DFT results

[DFT (LDA)] CoNiSi4 (P4/mmm), (101) surface, no spin: surface formation energy = 1.6 J/m²
[DFT-r2SCAN] GdRhTe (F-43m), (331) surface (remark: may be polar): surface formation energy = 1.1 J/m²